| compound | system | method | remark | result |
|---|---|---|---|---|
| O adsorbed on clean W(110), coverage 4.7 nm⁻² | periodic surface cell, 0.85 nm² in area | r2SCAN+rVV10 | - | Q_Bader (mean, before modification) of surface W that ends up bonded to 1 added O -0.07 e; mean net atomic charge (Bader) after modification, surface W with 1 added O neighbours 0.32 e; mean W–W back-bond length before modification, for back bonds that stay intact, surface W bonded to 1 of the added O 2.717 Å; mean bond distance from surface W carrying 1 added O to its back-bonded W neighbours, intact bonds, after modification 2.731 Å |
| initially clean NiAl(110) after adsorption of 8.7 O atoms per nm² | periodic surface cell, 0.92 nm² in area | r2SCAN+rVV10 | a rebuilt layer, which a real surface needn't reach; r2SCAN+rVV10's magnetism here may be an artefact | Q_Bader (mean, before modification) of surface Al that ends up bonded to 1 added O 1.76 e; mean net atomic charge (Bader) after modification, surface Al with 1 added O neighbours 1.95 e; starting mean length of the surviving Al–Ni back bonds at surface Al to which 1 added O will be bonded 2.491 Å; average backbond length to Ni after the modification for surface Al bound to 1 of the added O (intact backbonds only) 2.549 Å |
| initially bare Al(110), after adsorbing 6.7 N per nm² | 0.90 nm² cell | r2SCAN+rVV10 | a rebuilt layer, which a real surface needn't reach | Q_Bader (mean, before modification) of surface Al that ends up bonded to 1 added N 0.04 e; mean net atomic charge (Bader) after modification, surface Al with 1 added N neighbours 0.68 e; mean Al–Al back-bond length before modification, for back bonds that stay intact, surface Al bonded to 1 of the added N 2.819 Å; mean bond distance from surface Al carrying 1 added N to its back-bonded Al neighbours, intact bonds, after modification 2.841 Å |
| O adsorbed on clean Cu(100), coverage 3.9 nm⁻² | periodic surface cell, 1.01 nm² in area | r2SCAN+rVV10 | - | Q_Bader (mean, before modification) of surface Cu that ends up bonded to 1 added O -0.02 e; mean net atomic charge (Bader) after modification, surface Cu with 1 added O neighbours 0.25 e; mean Cu–Cu back-bond length before modification, for back bonds that stay intact, surface Cu bonded to 1 of the added O 2.499 Å; mean bond distance from surface Cu carrying 1 added O to its back-bonded Cu neighbours, intact bonds, after modification 2.521 Å |
| rearranged bare monoclinic HfO2(001) after replacement of 0.9 O/nm² with 2 F each | periodic surface cell, 1.05 nm² in area | r2SCAN+rVV10 | a rebuilt layer, which a real surface needn't reach | Q_Bader (mean, before modification) of surface Hf that ends up bonded to 1 added F 2.66 e; mean net atomic charge (Bader) after modification, surface Hf with 1 added F neighbours 2.70 e; starting mean length of the surviving Hf–O back bonds at surface Hf to which 1 added F will be bonded 2.108 Å; average backbond length to O after the modification for surface Hf bound to 1 of the added F (intact backbonds only) 2.117 Å |
| previously adsorbate-free noncrystalline InGaZnO4 surface in which 6.0 oxygen atoms per nm² have been exchanged for sulfur | periodic surface cell, 1.16 nm² in area | r2SCAN+rVV10 | a rebuilt layer, which a real surface needn't reach; one patch of a glass that a learned potential made | Q_Bader (mean, before modification) of surface In that ends up bonded to 1 added S 1.93 e; mean net atomic charge (Bader) after modification, surface In with 1 added S neighbours 1.84 e; starting mean length of the surviving In–O back bonds at surface In to which 1 added S will be bonded 2.139 Å; average backbond length to O after the modification for surface In bound to 1 of the added S (intact backbonds only) 2.172 Å |
| wurtzite ZnO(0001) hydroxylated with 5.6 bridging OH per nm², after adsorption of 5.5 HCl per nm² | periodic surface cell, 1.08 nm² in area | r2SCAN+rVV10 | a rebuilt layer, which a real surface needn't reach; the polar slab has an unscreened field | Q_Bader (mean, before modification) of surface Zn that ends up bonded to 1 added Cl 1.30 e; mean net atomic charge (Bader) after modification, surface Zn with 1 added Cl neighbours 1.25 e; starting mean length of the surviving Zn–O back bonds at surface Zn to which 1 added Cl will be bonded 1.972 Å; average backbond length to O after the modification for surface Zn bound to 1 of the added Cl (intact backbonds only) 1.981 Å |
| hydroxylated β-Ga2O3(010), with 5.8 terminal OH and 5.8 bridging OH per nm², after replacing 8.7 OH per nm² by F | 1.37 nm² cell | r2SCAN+rVV10 | a rebuilt layer, which a real surface needn't reach | Q_Bader (mean, before modification) of surface Ga that ends up bonded to 2 added F 1.98 e; mean net atomic charge (Bader) after modification, surface Ga with 2 added F neighbours 2.07 e; starting mean length of the surviving Ga–O back bonds at surface Ga to which 2 added F will be bonded 1.943 Å; average backbond length to O after the modification for surface Ga bound to 2 of the added F (intact backbonds only) 1.938 Å |
| initially bare Mo(110), after adsorbing 14.3 Cl per nm² | 0.84 nm² cell | r2SCAN+rVV10 | a rebuilt layer, which a real surface needn't reach | Q_Bader (mean, before modification) of surface Mo that ends up bonded to 2 added Cl -0.07 e; mean net atomic charge (Bader) after modification, surface Mo with 2 added Cl neighbours 0.37 e; mean Mo–Mo back-bond length before modification, for back bonds that stay intact, surface Mo bonded to 2 of the added Cl 2.694 Å; mean bond distance from surface Mo carrying 2 added Cl to its back-bonded Mo neighbours, intact bonds, after modification 2.727 Å |
| initially bare InP(110), after adsorbing 2.7 H per nm² | 1.47 nm² cell | r2SCAN+rVV10 | - | Q_Bader (mean, before modification) of surface P that ends up bonded to 1 added H -0.82 e; mean net atomic charge (Bader) after modification, surface P with 1 added H neighbours -0.17 e; starting mean length of the surviving P–In back bonds at surface P to which 1 added H will be bonded 2.528 Å; average backbond length to In after the modification for surface P bound to 1 of the added H (intact backbonds only) 2.574 Å |
| surface obtained by adsorbing 3.4 HBr per nm² on the bare (101) face of anatase TiO2 | periodic surface cell, 1.16 nm² in area | r2SCAN+rVV10 | - | Q_Bader (mean, before modification) of surface O that ends up bonded to 1 added H -1.04 e; mean net atomic charge (Bader) after modification, surface O with 1 added H neighbours -1.24 e; starting mean length of the surviving O–Ti back bonds at surface O to which 1 added H will be bonded 1.829 Å; average backbond length to Ti after the modification for surface O bound to 1 of the added H (intact backbonds only) 1.985 Å |
| initially bare (100)-oriented MgO after a surface uptake of 2.8 × 10¹⁴ HF/cm² | periodic surface cell, 1.41 nm² in area | r2SCAN+rVV10 | a rebuilt layer, which a real surface needn't reach | Q_Bader (mean, before modification) of surface Mg that ends up bonded to 1 added F 1.74 e; mean net atomic charge (Bader) after modification, surface Mg with 1 added F neighbours 1.75 e; starting mean length of the surviving Mg–O back bonds at surface Mg to which 1 added F will be bonded 2.098 Å; average backbond length to O after the modification for surface Mg bound to 1 of the added F (intact backbonds only) 2.099 Å |
| (10-10) face of β-Si3N4, initially adsorbate-free, following HF uptake of 2.3 molecules/nm² | periodic surface cell, 1.32 nm² in area | r2SCAN+rVV10 | a rebuilt layer, which a real surface needn't reach | Q_Bader (mean, before modification) of surface N that ends up bonded to 1 added H -2.28 e; mean net atomic charge (Bader) after modification, surface N with 1 added H neighbours -2.03 e; starting mean length of the surviving N–Si back bonds at surface N to which 1 added H will be bonded 1.614 Å; average backbond length to Si after the modification for surface N bound to 1 of the added H (intact backbonds only) 1.692 Å |
| O/ML-MoS2 at 11.5 O per nm² | periodic surface cell, 1.40 nm² in area | r2SCAN+rVV10 | a rebuilt layer, which a real surface needn't reach | Q_Bader (mean, before modification) of surface Mo that ends up bonded to 1 added O 1.33 e; mean net atomic charge (Bader) after modification, surface Mo with 1 added O neighbours 1.51 e; starting mean length of the surviving Mo–S back bonds at surface Mo to which 1 added O will be bonded 2.403 Å; average backbond length to S after the modification for surface Mo bound to 1 of the added O (intact backbonds only) 2.404 Å |
| initially bare bixbyite In2O3(111), after adsorbing 5.1 HF per nm² | 1.78 nm² cell | r2SCAN+rVV10 | a rebuilt layer, which a real surface needn't reach | Q_Bader (mean, before modification) of surface In that ends up bonded to 1 added F 1.90 e; mean net atomic charge (Bader) after modification, surface In with 1 added F neighbours 2.00 e; starting mean length of the surviving In–O back bonds at surface In to which 1 added F will be bonded 2.155 Å; average backbond length to O after the modification for surface In bound to 1 of the added F (intact backbonds only) 2.185 Å |
| Si0.5Ge0.5(100)-(2×1), one H on each dimer atom, with 4.9 H nm⁻² subsequently substituted by Cl | periodic surface cell, 1.23 nm² in area | r2SCAN+rVV10 | one random arrangement of the alloy | Q_Bader (mean, before modification) of surface Ge that ends up bonded to 1 added Cl 0.19 e; mean net atomic charge (Bader) after modification, surface Ge with 1 added Cl neighbours 0.38 e; mean length of the intact back bonds to Ge, Si before the modification (surface Ge bonded to 1 Cl of the added atoms) 2.439 Å; mean length of the intact back bonds to Ge, Si after the modification (surface Ge bonded to 1 Cl of the added atoms) 2.446 Å |
| initially bare CoSi2(111), ending in a Si-Co-Si trilayer, after adsorbing 0.9 H per nm² | periodic surface cell, 1.10 nm² in area | r2SCAN+rVV10 | - | Q_Bader (mean, before modification) of surface Si that ends up bonded to 1 added H 0.41 e; mean net atomic charge (Bader) after modification, surface Si with 1 added H neighbours 0.78 e; starting mean length of the surviving Si–Co back bonds at surface Si to which 1 added H will be bonded 2.264 Å; average backbond length to Co after the modification for surface Si bound to 1 of the added H (intact backbonds only) 2.250 Å |
| surface obtained by adsorbing 14.4 HF per nm² on bare a-Al2O3 | periodic surface cell, 1.11 nm² in area | r2SCAN+rVV10 | a rebuilt layer, which a real surface needn't reach; one patch of a glass that a learned potential made; the slab may be too thin | mean Bader charge before the modification, lifted surface O bonded to 2 H of the added atoms -1.71 e; mean Bader charge of lifted surface O bonded to 2 H from the added atoms, after modification -1.29 e; average length of the intact O–Al back bonds before surface modification (lifted surface O bonded to 2 added H) 1.703 Å; mean d(O–Al) of intact back bonds after modification (lifted surface O bearing 2 added H) 1.948 Å |
| a rearranged form of hydroxylated hexagonal La2O3(0001), with OH, after adsorbing 1.7 HF per nm² | 1.20 nm² cell | r2SCAN+rVV10 | a rebuilt layer, which a real surface needn't reach | Q_Bader (mean, before modification) of surface La that ends up bonded to 1 added F 2.11 e; mean net atomic charge (Bader) after modification, surface La with 1 added F neighbours 2.15 e; starting mean length of the surviving La–O back bonds at surface La to which 1 added F will be bonded 2.481 Å; average backbond length to O after the modification for surface La bound to 1 of the added F (intact backbonds only) 2.504 Å |
| Si(111), each top Si atom capped by one H, after adsorption of 5.2 HF nm⁻² | periodic surface cell, 1.15 nm² in area | r2SCAN+rVV10 | a rebuilt layer, which a real surface needn't reach | mean Bader charge before the modification, lifted surface Si bonded to 2 F of the added atoms -0.01 e; mean Bader charge of lifted surface Si bonded to 2 F from the added atoms, after modification 2.33 e; ⟨d_Si–Si⟩ of intact back bonds prior to surface modification (lifted surface Si bearing 2 added F) 2.346 Å; mean Si–Si back-bond length after modification (intact bonds, lifted surface Si bound to 2 added F) 2.341 Å |
| HCl-treated bixbyite Y2O3(111) (bare before treatment, 4.6 HCl/nm² adsorbed) | periodic surface cell, 1.94 nm² in area | r2SCAN+rVV10 | a rebuilt layer, which a real surface needn't reach | Q_Bader (mean, before modification) of surface Y that ends up bonded to 1 added Cl 2.20 e; mean net atomic charge (Bader) after modification, surface Y with 1 added Cl neighbours 2.23 e; starting mean length of the surviving Y–O back bonds at surface Y to which 1 added Cl will be bonded 2.269 Å; average backbond length to O after the modification for surface Y bound to 1 of the added Cl (intact backbonds only) 2.327 Å |
| restructured amorphous SiO2 surface bearing OH groups following uptake of 4.1 HCl per nm² | periodic surface cell, 1.45 nm² in area | r2SCAN+rVV10 | a rebuilt layer, which a real surface needn't reach; one patch of a glass that a learned potential made | Q_Bader (mean, before modification) of surface Si that ends up bonded to 1 added Cl 3.35 e; mean net atomic charge (Bader) after modification, surface Si with 1 added Cl neighbours 3.29 e; starting mean length of the surviving Si–O back bonds at surface Si to which 1 added Cl will be bonded 1.655 Å; average backbond length to O after the modification for surface Si bound to 1 of the added Cl (intact backbonds only) 1.600 Å |
| reconstruction of the F-bearing fluorinated (-111) facet of m-ZrO2, after HF adsorption (0.8 molecules nm⁻²) | periodic surface cell, 1.33 nm² in area | r2SCAN+rVV10 | a rebuilt layer, which a real surface needn't reach | Q_Bader (mean, before modification) of surface Zr that ends up bonded to 1 added F 2.83 e; mean net atomic charge (Bader) after modification, surface Zr with 1 added F neighbours 2.84 e; bond distance before modification, averaged over the intact back bonds to the F and O neighbors of surface Zr that goes on to bind 1 added F 2.133 Å; mean bond distance ⟨r⟩ after surface treatment for the surviving backbonds to F and O of a surface Zr atom with 1 newly attached F 2.199 Å |
| Ru(0001) precovered with 1/4 ML O in hcp hollow sites (2×2) after adsorption of 11.9 F atoms per nm² | periodic surface cell, 1.01 nm² in area | r2SCAN+rVV10 | a rebuilt layer, which a real surface needn't reach | mean Bader charge before the modification, lifted surface Ru bonded to 5 F of the added atoms -0.01 e; mean Bader charge of lifted surface Ru bonded to 5 F from the added atoms, after modification 2.41 e |
| AlN(10-10), with one F on each top Al and one H on each top N, after replacing 3.2 N per nm² by 3 F each | 0.93 nm² cell | r2SCAN+rVV10 | a rebuilt layer, which a real surface needn't reach | mean Bader charge before the modification, lifted surface Al bonded to 3 F of the added atoms 2.53 e; mean Bader charge of lifted surface Al bonded to 3 F from the added atoms, after modification 2.64 e |
| initially clean GaAs(110) after adsorption of 5.9 Cl atoms per nm² | periodic surface cell, 1.35 nm² in area | r2SCAN+rVV10 | a rebuilt layer, which a real surface needn't reach | mean Bader charge before the modification, lifted surface Ga bonded to 2 Cl of the added atoms 0.68 e; mean Bader charge of lifted surface Ga bonded to 2 Cl from the added atoms, after modification 1.11 e; average length of the intact Ga–As back bonds before surface modification (lifted surface Ga bonded to 2 added Cl) 2.417 Å; mean d(Ga–As) of intact back bonds after modification (lifted surface Ga bearing 2 added Cl) 2.507 Å |
| initially clean Ge(100)-p(2×2) with buckled dimers after adsorption of 12.5 F atoms per nm² | periodic surface cell, 1.28 nm² in area | r2SCAN+rVV10 | a rebuilt layer, which a real surface needn't reach | Q_Bader (mean, before modification) of surface Ge that ends up bonded to 3 added F 0.07 e; mean net atomic charge (Bader) after modification, surface Ge with 3 added F neighbours 1.40 e; mean Ge–Ge back-bond length before modification, for back bonds that stay intact, surface Ge bonded to 3 of the added F 2.484 Å; mean bond distance from surface Ge carrying 3 added F to its back-bonded Ge neighbours, intact bonds, after modification 2.406 Å |
| TiN(100), bare before modification, with each of 1.4 N per nm² replaced by 2 O | periodic surface cell, 0.71 nm² in area | r2SCAN+rVV10 | a rebuilt layer, which a real surface needn't reach | Q_Bader (mean, before modification) of surface Ti that ends up bonded to 1 added O 1.83 e; mean net atomic charge (Bader) after modification, surface Ti with 1 added O neighbours 1.85 e; starting mean length of the surviving Ti–N back bonds at surface Ti to which 1 added O will be bonded 2.093 Å; average backbond length to N after the modification for surface Ti bound to 1 of the added O (intact backbonds only) 2.067 Å |